Calculated properties

[DFT-r2SCAN] Sc₄BiSb₃ (Pm3̄m): bulk modulus B = 69 GPa
[DFT-r2SCAN] PrNi₄B (P6/mmm): bulk modulus B = 161 GPa
[DFT-r2SCAN] Cu₂Se (P1̄): bulk modulus B = 48 GPa
[r2SCAN+rVV10] Cs₃TeF (Pm3̄m): bulk modulus B = 20 GPa
[DFT-r2SCAN] Ti₉N₇ (C2/m): bulk modulus B = 243 GPa
[DFT-r2SCAN] Cs₂Li₂CuGaSe₄ (C222): bulk modulus B = 25 GPa
[DFT-r2SCAN] MnAl2B (Pmmn): bulk modulus B = 107 GPa
[DFT-r2SCAN] Zr₁₃N₁₅ (P1̄): bulk modulus B = 231 GPa
[r2SCAN+rVV10] Ba₄PdSe₃ (P6̄m2): bulk modulus B = 38 GPa
[r2SCAN+rVV10] Li₂AgI₃ (Cmc2₁): bulk modulus B = 20 GPa
[DFT-r2SCAN] Mg₂HfTi₂CN₄ (R3m): bulk modulus B = 215 GPa
[r2SCAN+rVV10] CsHf₂Ta₅Bi (P4/nmm): bulk modulus B = 46 GPa